Simulation summary

According to r²SCANh, Ag1 Cl6 Fr1 K1 Sc1 (space group F-43m, #216) (remark: doubtful: the cell and its end members may not have kept one structure) has an energy of mixing from Fr2ScAgCl6 and K2ScAgCl6 in the Fm-3m structure of 2.859 meV/atom.